DFT results

Compound	Space group	Case	Functional	Remark	Result
BaPtBi₃	Pmn2₁, orthorhombic	-	r2SCAN+D3(BJ)	-	density of electronic states g(E) within roughly 0.2 eV on either side of the Fermi level 0.450 states/eV per atom
ZrTi₄Ir(010)	C2/m, monoclinic	slab thickness = 9.0 Å	SG4	doubtful: it includes the strain energy of another functional's geometry	γ_surf 2.00 J/m^2
PtCoGe(11-20)	P3m1, trigonal	slab thickness = 6.1 Å	HSE12s	-	net magnetic moment μ 0.68 μ_B/atom
w-AlN	-	vanadium at the Al position, substituted fraction x = 1/36	DFT-HSE06	-	calculated energy gap between occupied and unoccupied states 3.504 eV; total spin moment ms of the cell 2 μB; largest single-site spin moment (m_max) 1.604 μB
SiO2	I-42d	Li substituting for Si, 12.5% Li	DFT-r2SCAN	-	lattice constant a 4.937 Å; unit-cell parameter c 7.781 Å; average distance from the dopant site to its 4 nearest neighbors 1.866 Å; relative change in volume per atom 5.981 %
BaTi₄S₈	R-3m, rhombohedral	-	HSE12s	-	elastic tensor component C33 64.96 GPa; elastic tensor component C44 15.80 GPa; νH 0.245
ZrNbCN	P4mm, tetragonal	point defect Hf(Nb) (next to 1 C and 5 N), 12.5% Hf doping	HISS	-	density of electronic states g(E) within roughly 0.4 eV on either side of the Fermi level 0.269 states/eV per atom
wolframite-type ScNbO₄	-	point defect Ni(Sc), substituted fraction x = 1/4	PBEsol+SOC	-	total spin moment ms of the cell 1.011 μB; largest single-site spin moment (m_max) 0.795 μB; maximum absolute m_orb over all atomic sites 0.068 μB